DFT results

Mg2GaPN4 (space group Pc), (010) surface, against: CdTe by band alignment (HSE06, as a correction to r²SCAN+rVV10) → conduction-band discontinuity ΔE_C with respect to CdTe (HSE06 hybrid functional) 3.28 eV, HSE06 hole injection barrier from CdTe 0.03 eV, lowest carrier injection barrier from CdTe calculated with the HSE06 hybrid functional 0.03 eV
AsBi2S2(20-1) (space group C2/m, no. 12), against: CdTe by band alignment (HSE06, as a correction to r²SCAN+rVV10) → conduction-band discontinuity ΔE_C with respect to CdTe (HSE06 hybrid functional) 0.52 eV, HSE06 hole injection barrier from CdTe -1.48 eV, lowest carrier injection barrier from CdTe calculated with the HSE06 hybrid functional -1.48 eV